DFT results

LDA gives Se substituting for As (site 4 of 8) in In3Ga2Al3As8 [Cm] (1 in 24) (remark: doubtful: it includes the strain energy of another functional's geometry) a substitution energy of 0.1 eV. r²SCAN predicts that a neutral Li interstitial in MgMnO2 [C2/m] (32-atom cell) (remark: doubtful: the moment doesn't fit the electron count, so bands are partly filled on this k-mesh) has a computed widest gap near the Fermi level of 1.548 eV and a computed gap between filled and empty levels of 0.000 eV. PBEsol gives a neutral Pd vacancy defect (v_Pd) (site 5 of 5) in CrPd14Te [P4/mmm] (32-atom simulation cell, with respect to the elemental phases) a formation energy of 1.3 eV. HSE06 gives Sn4SeS3Te4 [Cm] (remark: doubtful: it includes the strain energy of another functional's geometry) a formation energy of -0.2 eV per atom. PBEsol+DMFT gives InMnGaF6(11-20) [P312] (10.9 Å thick layer) a computed band gap of 4.0 eV. rMS-RPBEl gives a F-on-O substitution (F_O) (2-fold site) in GdSeO3Cl [Pnma] (1 out of 12) a net spin moment of the cell of 29 μB and a largest spin moment on one atom of 6.818 μB. SG4 gives a neutral Al interstitial in BaCu2Al3 [P6/mmm] (36-atom cell, from the pure elements) (remark: doubtful: it includes the strain energy of another functional's geometry) a formation energy of 1.5 eV. r²SCAN gives LuZnPO [C2/m] a volume of 16 Å³ per atom. BLYP gives neutral C at an interstitial site (C_i) in YMnCrSi2 [I-4m2] (25-site supercell) a density of states within about 0.4 eV of the Fermi level of 0.707 states/eV per atom, a spin polarisation near the Fermi level of -0.03 %, a net spin moment of the cell of 4.764 μB and a largest spin moment on one atom of 2.622 μB. HSEsol gives MnAu2Ag [I-4m2] a density of states within about 0.2 eV of the Fermi level of 0.285 states/eV per atom, a spin polarisation near the Fermi level of -16.79 % and a largest spin moment on one atom of 4.558 μB. HSE06 predicts that In4P3As(11-20) [P3m1] (10.5 Å thick layer) has a surface energy of 0.6 J/m². r²SCAN predicts that ScNbPt2Sn2(100) [Pmn21] (6.6 Å thick layer) has a surface energy of 1.8 J/m².